Computed values

Formula  Space group  Functional  Remark  ΔE_f [eV/atom]
ordered Sn0.0625Ge0.0625Si0.875  P-42m  WC  doubtful: it includes the strain energy of another functional's geometry  0.04
Ba2LuAg3O6  P4/mmm  PBEsol  -  -1.67